Task: estimate the r²SCAN result for PbTiO3 [No. 13].
Answer: number of electrons in occupied 6s states per Pb atom 1.8, mean energy of the filled lead 6s states measured from the valence band edge -5.44 eV, number of electrons in occupied 6p states per Pb atom 1.0, mean energy of the filled lead 6p states measured from the valence band edge -2.88 eV, number of electrons in occupied 3d states per Ti atom 2.1 and mean energy of the filled titanium 3d states measured from the valence band edge -3.25 eV